{"formula": "MnTiBa₂Se₆", "case": "(10-10) film, ≈12 Å thick, Se → S substitution at the outermost Se sites", "xc": "PBEsol", "mean distance to the nearest neighbour [Å]": 2.568, "height between the outermost atoms [Å]": 9.800, "distance from a replaced site to the nearest atom of the rest of the film [Å]": 2.308}
{"formula": "ordered W₀.₅Mo₀.₅Pt₂ (110) surface", "sg": "P4/mmm", "case": "t_film = 7.8 Å", "xc": "rev-vdW-DF2", "remark": "doubtful: it includes the strain energy of another functional's geometry", "surface energy [J/m2]": 2.85}
{"formula": "Sn₃Mg", "sg": "I4/mmm", "case": "Ga at the Sn position (site 2 of 2), 1/24 substitution", "xc": "BEEF-vdW", "density of states within about 0.4 eV of the Fermi level [states/eV per atom]": 0.489}
{"formula": "Rh₆BaGe₄", "sg": "P-6m2", "case": "neutral Ge vacancy (10-fold site), supercell size: 33 atoms", "xc": "r2SCAN", "mean outward shift of the defect site's first shell of neighbours [Å]": -0.030, "largest shift of a host atom [Å]": 0.235}
{"formula": "Sc₂Te₃ (010) surface", "sg": "P2₁/m", "case": "t_film = 8.1 Å", "xc": "HSE06", "theoretical band gap [eV]": 1.79}
{"formula": "Ni2CuAl2", "sg": "P3m1", "case": "(11-20) surface, 5.9 Å film", "xc": "r2SCAN", "mean distance to the nearest neighbour [Å]": 2.372, "distance between the film's outermost nuclei [Å]": 4.017, "shortest distance between two atoms [Å]": 2.312}
{"formula": "SnClBr", "sg": "Pnma", "case": "neutral H interstitial, supercell size: 24 atoms", "xc": "HSE06", "theoretical widest gap near the Fermi level [eV]": 3.095, "theoretical gap between filled and empty levels [eV]": 0.000}
{"formula": "ScPS₄", "case": "sheet", "xc": "LDA", "electron affinity [eV]": 4.75}
{"formula": "Si₁₁C", "sg": "P-4m2", "case": "neutral C vacancy, supercell size: 48 atoms", "xc": "HSE06", "density of states within about 0.4 eV of the Fermi level [states/eV per atom]": 0.036}
{"formula": "GaPd₃Ba₃Si₂Ge₆", "sg": "Fmm2", "xc": "PBEsol", "density of states within about 0.4 eV of the Fermi level [states/eV per atom]": 0.357, "energy of mixing from BaPdSiGe2 and BaPdGaGe2 in the I4mm structure [meV/atom]": -2.323}
{"formula": "Co₂SrSb₂ (101) surface", "sg": "I4/mmm", "case": "t_film = 8.0 Å", "xc": "r2SCAN+rVV10", "theoretical band gap [eV]": 0.00}
{"formula": "ordered TiVGe₀.₅Si₀.₅", "sg": "P4mm", "case": "Mo at the vanadium position, 1/8 substitution", "xc": "MS1", "density of states within about 0.4 eV of the Fermi level [states/eV per atom]": 0.540}